Simulation summary

Crystal, System, Functional, Remark, Result
"HfO2:Sn (Pca2₁, Sn on 6.25% of cation sites)", "clamped to the polar phase's (111) plane at +2% biaxial strain, in its own lowest orientation, one quasi-random Hf30Sn2O64 cell", r2SCAN+rVV10, -, effective coordination number of Sn 6.1; mean bond length of Sn 2.098 Å; effective coordination number of Hf 6.6; mean bond length of Hf 2.138 Å; effective coordination number of O 3.3; mean bond length of O 2.136 Å
a (100) superlattice of anatase TiO2 and SnO2, "3 and 1 cation planes in turn, stress-free, space group Pmma", r2SCAN+rVV10, not checked against measurements, effective coordination number of Sn 5.9; largest displacement of Sn from its ideal site 0.07 Å; largest displacement of O from its ideal site 0.12 Å
monoclinic (P21/c) ZrO2 with Sn on 6.25% of the cation sites, "clamped to the polar phase's (001) plane at +2% biaxial strain, in its own lowest orientation, one quasi-random Zr30Sn2O64 cell", r2SCAN+rVV10, -, effective coordination number of Sn 6.2; mean bond length of Sn 2.096 Å; effective coordination number of Zr 6.6; mean bond length of Zr 2.139 Å; effective coordination number of O 3.4; mean bond length of O 2.139 Å